r²SCAN predicts that the (331) surface of MgRh2Ge (Fm-3m) has a surface energy γ of 1.48 J m-2.
HSE06 gives CdInCrS4 (Imma, #74) a computed direct band gap of 2.52 eV.